Calculated properties

crystal, symmetry, functional, ΔH_f [eV atom⁻¹]
tetragonal CrPt₆Bi, P4/mmm, DFT-LDA, -0.1
Co2PdPtNi8, C2/m, DFT (PBEsol), 0.0